First-principles data

Within r2SCAN on HSE06 geometries, C on Al's site next to a vacancy of Al in alpha-Al2O3 (R-3c) (charge +1, spin 3/2, about C1 symmetry, nucleus: Al with 6 O at 1.83 to 1.98 Å, 1.87 Å from the atom with the most spin) (remark: a state with opposed spins is lower; the ground state is unsure; the isotropic part lacks core polarization) is found to have an isotropic ²⁷Al hyperfine coupling a of -7.99 MHz and an axial ²⁷Al hyperfine coupling b (A∥ = a + 2b) of 0.30 MHz.